DFT results

| formula | case | theory | remark | harmonic wavenumber [cm^-1] | ω_harm (D in place of H) [cm^-1] |
|---|---|---|---|---|---|
| hydroxylated (101) face of α-cristobalite SiO2 with 4.9 OH nm⁻² present as single silanols | band of the symmetric Si-C stretch of CH3 bonded to Si (mixed with the symmetric Si-O stretch of O bonded to two Si; one mode per cell) at the reacting site before the step O-SiMe3* + AlMe2(OiPr) → O-AlMe(OiPr)* + SiMe4 (earlier: SiMe3(NMe2) binds at O-H and loses NMe2 as HNMe2), A_cell = 1.6 nm² | r²SCAN+rVV10 | such values missed their lab check in r2SCAN+rVV10; less sure, as it couples to atoms that were held | 600 | 545 |